DFT results

[PBE+U] monoclinic MnCrP2O8 (space group #11): computed lowest unoccupied minus highest occupied band energy on the Brillouin-zone sampling grid (can exceed the band gap, 0 if smaller than 0.1 eV) = 0.85 eV
[DFT-PBEsol] Mg2ZnO3 (space group P-3m1): effective mass of electrons = 0.33 m_e
[DFT-PBEsol] tetragonal tungsten molybdenum oxide WMoO6 (space group #139): mean atomic volume = 13.7 A^3/atom
[MACE-MPA-0 (machine-learned potential)] rhombohedral sodium lithium tantalum oxide NaLiTa2O6 (space group #146): bulk modulus = 103 GPa